Formula & Space group & System & Method & Remark & Result & measured \\
\hline
FeCoB2 & Pmn21 & - & GGA-PBE & - & lattice constant a 2.992 Å; lattice constant b 5.314 Å; lattice constant c 3.960 Å; density 7.196 g/cm³; mean distance to the nearest neighbour 1.960 Å & - \\
Zn3Zr & Pm-3m & - & GGA-PBE & - & energy of formation -0.26 eV per atom & - \\
InMg5 & P-62m & +0.75% strain applied along the [0001] axis & LDA & doubtful & density of states within about 0.2 eV of the Fermi level 0.425 states/eV per atom & - \\
Mn3LaSr2O9 & C2/m & - & r²SCAN & - & largest spin moment on one atom 3.250 μB & - \\
B2Al3As4Sb & Cm & - & PET-OMat-S+D3(BJ) (machine-learned potential) & - & lowest optical phonon at the zone centre (negative if imaginary) 31.94 cm⁻¹ & - \\
wurtzite AlAs & - & - & MACE-MPA-0 (machine-learned potential) & - & elastic constant C44 29.12 GPa; Poisson's ratio (Hill average) 0.323; Vickers hardness (empirical estimate) 5.205 GPa; longitudinal speed of sound in a polycrystal 6.046 km/s; transverse speed of sound in a polycrystal 3.095 km/s; elastic Debye temperature 360.3 K & AlAs (F-43m): Poisson's ratio 0.27, longitudinal speed of sound 5.7 km/s (approximate, derived from GaAs/AlAs superlattice line frequencies with elastic model, along growth axis, Raman folded acoustic phonons); AlAs (sphalerite, F-43m): Debye temperature 417 K; AlAs (zincblende, F-43m): Vickers hardness 5 GPa \\
TiSi & Cmmm & -3% strain applied along the [001] axis & GGA-PBEsol & - & volume 14.0 Å³ per atom & - \\
AlGaSe3 & R-3c & - & LDA & - & calculated band gap 0.00 eV & - \\
Al7Co & P2/m & +3% biaxial strain in (001), no Poisson relaxation & PET-OMAD-S (machine-learned potential) & - & energy relative to the unstrained cell 17.52 meV/atom; mean in-plane stress, positive in tension 5.708 GPa & - \\
TiLaO3 & I4/mcm & - & vdW-DF & - & density of states at the Fermi level 0.533 states/eV per atom & - \\
AlGa4P4As & Imm2 & - & GGA-PBEsol & doubtful & mean electron mass 0.32 electron masses & - \\
MoTiN2 & P63/mmc & biaxial ε∥ = -3%, (0001) plane & r²SCAN & - & lowest optical phonon at the zone centre (negative if imaginary) 138.1 cm⁻¹ & - \\
NbCrSi & P-62m & +1.6% uniaxial strain along [11-20], other dimensions held & PET-OMat-S (machine-learned potential) & - & energy relative to the unstrained cell 3.863 meV/atom; uniaxial stress, positive in tension 5.385 GPa & - \\
Mn2SrK2F8 & R-3m & - & PBE+U & - & largest spin moment on one atom 4.620 μB & - \\
Sn2GeSiO8 & Pmmm & - & vdW-DF-C09 & - & mean electron mass 0.19 electron masses & - \\
MoTeO6 & Pmn21 & - & GGA-PBE & doubtful: it includes the strain energy of another functional's geometry & energy of formation -0.95 eV per atom & - \\